Calculated properties

According to DFT (PBEsol), AgPS (space group Pnma) has an incompressibility of 67 GPa.
At the HSE06 hybrid DFT level, CaPtPb2O6 (space group Cmmm) shows an incompressibility of 148 GPa.
At the HISS level, TaNbSiC3 (space group P3m1) shows an incompressibility of 227 GPa.
According to SevenNet-0 (machine-learned potential), Y2Sc6N (space group Fm-3m) has an incompressibility of 57 GPa.
At the HSE06 hybrid DFT level, ZrTiRh (space group P4/nmm) shows an incompressibility of 162 GPa.
At the HISS level, Li2MgZnH6 (space group R3) shows an incompressibility of 47 GPa.
According to HSE06 hybrid DFT, BaMg2Au2 (space group I4/mmm) has an incompressibility of 45 GPa.
According to DFT (PBEsol), ordered CsGaSe0.5Te1.5 (space group C2) has an incompressibility of 20 GPa.
According to HSE06 hybrid DFT, ordered Sc3Ta0.5Nb0.5O (space group Fm-3m) has an incompressibility of 109 GPa.
According to DFT (PBEsol), Zr4AuIn3 (space group P4/mmm) has an incompressibility of 112 GPa.
At the EAM (force field) level, Cu2AgAl3 (space group P4/mmm) (remark: doubtful: it relaxed to a cell whose proportions differ from the given one's by over 8%) shows an incompressibility of 106 GPa.
According to PET-OMAD-S (machine-learned potential), ordered Ba0.5Sr0.5Mg (space group P4/mmm) has an incompressibility of 18 GPa.